Simulation summary

We ran PBE0-D3(BJ)/SMD//B3LYP-D4 on HF2⁻-induced splitting of the Ge–N bond in the oxidized germanium nitride surface model Ge(OH)3-NHGe(OH)3 under aqueous conditions (3 additional explicit H₂O, etchant at 1 mol L⁻¹, associative reaction path) (remark: this method missed its lab check; in ωB97M-V/SMD it lies below a neighboring minimum, so is no barrier from that side) and found that its activation free energy from the separated reactants to the first transition state (Ge–F bond formation) at 25 °C is 21.5 kJ/mol. We ran HSE06 on r2SCAN geometries on an O atom (bonded to 1 In and 2 Ga; 3.21 Å from the defect) at interstitial H (charge -1; as a hydroxyl; nearest metals Zn at 2.2 Å, Zn at 2.4 Å, In at 2.8 Å, Ga at 2.9 Å and Zn at 3.1 Å) in amorphous InGaZnO4 (remark: such values missed their lab check; a learned potential made the glass; metals trap two of the electrons, and in HSE06 such forms are almost never as stable as charge +1; includes a lasting rearrangement of the glass) and found that its C_Q(¹⁷O) is 6.31 MHz. When the surface reaction MoO2Cl2_ads → MoO2Cl_ads + Cl_ads on Mo(321) with 10.8 × 10¹⁴ cm⁻² of preadsorbed H (cell cross-section 1.11 nm^2) is calculated with r2SCAN+rVV10//rev-vdW-DF2 (remark: the same calculation in rev-vdW-DF2 missed its lab check on clean surfaces' barriers; the layer rearranges into a higher form than its reference, and a lower one may exist; the top lies below the separated reactants or products), the apparent activation energy relative to the gas-phase reactant is -5.07 eV. We ran PBEsol ΔSCF on r2SCAN geometries on a vacancy on the C sublattice next to a B-on-Si substitution in 4H-silicon carbide (4H polytype, charge -1, on the C site with 4 Si at 1.88 to 1.90 Å and the Si site with 4 C at 1.88 to 1.89 Å, atom: C with 1 B at 1.63 Å and 3 Si at 1.90 to 1.92 Å, 1.6 Å from the defect) (remark: such values missed their lab check) and found that its C 1s BE shift referenced to the same crystallographic site in the pristine host is -0.18 eV and its ΔEB(C 1s) relative to the perfect-crystal C site average is -0.21 eV. We ran PBEsol on pseudomorphic Co/Pt(110) (remark: the same calculation in r2SCAN+rVV10 missed its lab check on wetting; a layer relaxed to another structure in this method) and found that its layer 2 addition energy per atom, relative to the equilibrium bulk metal is 0.77 eV. We ran r2SCAN ΔSCF on r2SCAN+rVV10 geometries on an N atom (bonded to 2 C and Zr; one of 2 alike) of intact adsorbed Zr(NMe2)4 on (2×2) phase of fcc-site O on Ir(111) at 1/4 ML coverage (adsorbed at a surface density of 0.98 × 10¹⁴ per cm²) (remark: not checked against measurements) and found that its N 1s core-level shift with respect to N bound to 2 C and Zr in gaseous TDMAZ after adding the adsorbate-free surface's work function is 0.20 eV, its initial-state part of the N 1s shift (relative to N bonded to 2 C and Zr in gaseous Zr(NMe2)4, after adding the adsorbate-free surface's work function) is 1.87 eV and its final-state (screening) part of the N 1s shift (relative to N bonded to 2 C and Zr in gaseous Zr(NMe2)4, after adding the adsorbate-free surface's work function) is -1.67 eV. When the reaction Ru(EtCp)2* → Ru(cyclo[C(CH2CH3)CCHCHCH])(EtCp)* + H* on Ru(10-15) is calculated with rev-vdW-DF2 (remark: this method missed its lab check; the barrier may be too low, as DFT didn't follow the whole path), the Ea from the adsorbed reactant is 0.56 eV and the apparent activation energy relative to the gas-phase reactant is -2.51 eV. When a Cl atom (in CH3Cl3MoO; bonded to Mo; accepting an H bond from O; one of 3 alike) of the adsorbed product of the step O-MoCl4* + MeOH → O-MoCl3(OMe)* + HCl (earlier: MoCl5 binds at O-H and loses Cl as HCl) on α-cristobalite SiO2(101) surface with 4.9 single silanol groups per nm² (adsorbed at a surface density of 0.61 × 10¹⁴ per cm²) is calculated with r2SCAN+rVV10 (remark: the product may have lower forms), the d_Cl-Mo is 2.36 Å, the H···A distance as acceptor A in O–H···A is 2.12 Å and the Δz above the uppermost heavy atom of the adsorbate-free surface is 1.4 Å. We ran LAK on Ba2Bi4Cd3 in Cmce, No. 64 (r2SCAN-relaxed structure, a < c < b) (remark: without dispersion, so weakly bound layers or chains may lie too far apart) and found that its G/A (ballistic) across (001) is 0.133 ×10¹⁵ S/m², its G/A (ballistic) across (100) is 0.290 ×10¹⁵ S/m², its G/A (ballistic) across (010) is 0.0879 ×10¹⁵ S/m², its G/A (ballistic) across (110) is 0.273 ×10¹⁵ S/m², its G/A (ballistic) across (101) is 0.255 ×10¹⁵ S/m² and its G/A (ballistic) across (011) is 0.127 ×10¹⁵ S/m². We ran PBE0-D3(BJ)//ωB97X-D3(BJ) on the fragmentation of an isolated C2HF molecule into CF⁻ and CH upon electron attachment (parent molecule: fluoroacetylene) (remark: not checked against measurements) and found that its thermochemical threshold at 0 K is 7.06 eV. We ran HSE06 on C on O's site in a stack of amorphous Al2O3 between W(110) electrodes with 6.2 more O per nm² (1.2 Å from the terminating plane of the electrode at interface 1, local bonding 1 Al + 3 W, density per area 8.8×10¹³ cm⁻²) (remark: one site in one model; only its sign was checked against measurements) and found that its electron injection barrier shift (positive = EWF increase) is 0.22 eV. We ran r2SCAN on interstitial H in amorphous Ga-Zn oxide (Ga:Zn = 1:1) (charge +1, as a hydroxyl whose O is bonded to Zn at 2.04 Å, Zn at 2.08 Å, Zn at 2.15 Å, with the next O 2.01 Å from H) (remark: a learned potential made the glass; this method's wavenumbers just missed their lab check) and found that its harmonic O-H stretching frequency is 3437 cm^-1, its interatomic distance of the O–H bond is 0.983 Å and its QB(H) is 0.61 e. When Sn(OtBu)4 adsorbed on hydroxylated α-Al2O3(0001), with 15.3 bridging OH per nm² (molecular adsorption, coverage 0.73 nm⁻²) is calculated with RPBE-D3//r2SCAN+rVV10 (remark: not checked against measurements), the E_ads (negative for stable adsorption) is -1.06 eV. We ran dielectric-dependent r2SCAN hybrid on r2SCAN geometries on the negative Frank partial dislocation in boron phosphide in F-43m, No. 216 (Burgers vector 1/3⟨111⟩, line along ⟨110⟩, fault plane (111), core structure: 5/7 ring, with every atom fourfold, dipole array with cores 13 Å apart) (remark: the same calculation in r2SCAN missed its lab check; the cell has little or no gap, so it may not be converged; an electronic state is unsure; the structures' cores lie at unlike spacings) and found that its average excess core energy per unit length of the B and P cores over the most stable r2SCAN structure is 0.377 eV/Å. We ran r2SCAN on Mg diffusion via vacancies in nickel monoaluminide in Pm-3m, No. 221 (Ni-site substitutional–vacancy pair, vacancy also on the Ni site) (remark: not checked against measurements) and found that its vacancy–solute binding energy, positive for attraction is 0.10 eV. We ran r2SCAN molecular dynamics on a recoiling Si atom in Si in Fd-3m (bonded to 4 Si, 144-atom cell at 0 K, kicked about 3° off [211], 22° from pointing at a bonded neighbour, on a line that passes 0.9 Å from the Si atom 2.2 Å ahead) (remark: not checked against measurements; may be too low, as the damage wasn't relaxed) and found that its displacement threshold energy Ed for creating a stable defect of any kind is 15.0 eV and its threshold displacement energy for Frenkel pair formation (not necessarily involving the struck atom) is 15.0 eV.